| Crystal | Case | Method | Remark | Barrier height from the separately adsorbed reactants [eV] |
|---|---|---|---|---|
| the reaction cyclo[CCHCHCHCHCH]* + O* → cyclo[CCCHCHCHCH]* + OH* on Ir(100) | - | rev-vdW-DF2 | this method missed its lab check; the barrier may be too low, as DFT didn't follow the whole path | 0.79 |
| the reaction MoCp(CO)2(NO)* + O* → Mo(CO)2(NO)* + cyclo[CH(O)CHCHCHCH]* on Mo(110) precovered with 11.4 O per nm² | 1.75 nm² cell | r2SCAN+rVV10//rev-vdW-DF2 | the same calculation in rev-vdW-DF2 missed its lab check on clean surfaces' barriers; the layer rearranges into a higher form than its reference, and a lower one may exist; the layer rearranges into a lower form than its reference; the layer has a lower arrangement that the search missed; the path's real top is probably higher; only an estimate, as no saddle converged | 4.45 |
| reaction Si2H6* + Br* → SiH3SiH2* + HBr* on Si-terminated NbSi2(10-12) precovered with 6.5 Br per nm² | 1.53 nm² surface supercell | rev-vdW-DF2 | this method missed its lab check on clean surfaces' barriers; the surface itself rearranges; an adsorbed state may be short-lived; the barrier may be too high, as the path starts above the reactants' lowest state; the layer rearranges into a higher form than its reference, and a lower one may exist | 2.08 |
| surface reaction C2H5(ads) + O(ads) → CH3CH(ads) + OH(ads) on Rh(100) | - | r2SCAN+rVV10//rev-vdW-DF2 | the same calculation in rev-vdW-DF2 missed its lab check | 0.94 |